With RPBE, we obtain for Mo at the fcc Ir Σ7 (321)[-111] symmetric tilt GB (one solute per 0.83 nm² of boundary area) (remark: the same calculation in r2SCAN missed its lab check) a minimum segregation energy over all sites, relative to a substitutional site in bulk Ir (negative if bound) of -0.01 eV.

Calculations on Al at the coincidence interface of Ir(111) with Al-terminated α-Al2O3(0001) (substituting on the most compressed Ir site, one solute atom per 0.77 nm², matched at 3:1 surface cells, rotated by 30°, Al2O3 strained by -1.1% and -1.1%) with r2SCAN meta-GGA (remark: not checked against measurements; an idealized interface, with no sites tried inside the Al2O3; the cell's two interfaces act on each other across the thin layer) yield an E_seg vs. substitutional solute in bulk Ir (E_seg < 0: segregation favored) of -0.56 eV.

Calculations on the Ir(111)/double-layer graphene coincidence interface containing P (area per solute 0.83 nm², commensurate at 13:16 surface cells, twist angle of 13.9°, in-plane strains of -0.5% and -0.5% in the graphene) with RPBE+D4 (remark: not checked against measurements; an idealized interface, with no sites tried inside the graphene; its dispersion energy is unsure; its electronic state is unsure) yield a minimum segregation energy over all sites, relative to a substitutional site in bulk Ir (negative if bound) of -1.87 eV.